Simulation summary

Task: estimate the LAK on r²SCAN geometries result for a Ga atom (bonded to 4 O; 3.01 Å from the defect) at interstitial H (charge +1; as a hydroxyl; nearest metals Zn at 2.5 Å, Zn at 2.5 Å, In at 2.7 Å, Ga at 3.0 Å and Ga at 3.0 Å) in amorphous InGaZnO4 generated with a cooling rate of 270 K/ps (remark: such values missed their lab check; a learned potential made the glass).
Answer: nuclear quadrupole coupling constant C_Q of ⁷¹Ga -6.8 MHz